## Ag2CdGeTe4 (space group I-4)
strained cells' levels (r2SCAN, without spin-orbit coupling) results
conduction-band deformation potential: 4.9 eV

## Cu2Al2Te3Se (space group No. 5)
strained cells' levels (r2SCAN, without spin-orbit coupling) results
conduction-band deformation potential: 4.4 eV

## LaGaTe2 (space group No. 11)
strained cells' levels (r2SCAN, without spin-orbit coupling) results
conduction-band deformation potential: 2.1 eV

## Rb2Te2 (space group No. 189)
strained cells' levels (r2SCAN, without spin-orbit coupling) results
conduction-band deformation potential: 1.8 eV

## BaLaCuS3 (space group Pnma)
strained cells' levels (r2SCAN, without spin-orbit coupling) results
conduction-band deformation potential: 2.3 eV

## Ga2SiTe (space group No. 122), temperature: 300, bands: hse06, carriers: electrons, doping: 19
strained cells' levels (r2SCAN, without spin-orbit coupling) results
conduction-band deformation potential: 2.3 eV

## Rb2HgSnSe4 (space group No. 121)
strained cells' levels (r2SCAN, without spin-orbit coupling) results
conduction-band deformation potential: 1.6 eV

## BiSb3Te6 (space group No. 160)
strained cells' levels (r2SCAN, without spin-orbit coupling) results
conduction-band deformation potential: 3.9 eV

## NaInCl3 (space group No. 4), temperature: 900, bands: hse06, carriers: electrons, doping: 19
strained cells' levels (r2SCAN, without spin-orbit coupling) results
conduction-band deformation potential: 1.5 eV

## ZrSnSe4 (space group No. 44)
strained cells' levels (r2SCAN, without spin-orbit coupling) results
conduction-band deformation potential: 3.0 eV

## Y2Te3 (space group No. 70)
strained cells' levels (r2SCAN, without spin-orbit coupling) results
conduction-band deformation potential: 3.5 eV

## BiAlTeO6 (space group P312)
strained cells' levels (r2SCAN, without spin-orbit coupling) results
conduction-band deformation potential: 6.1 eV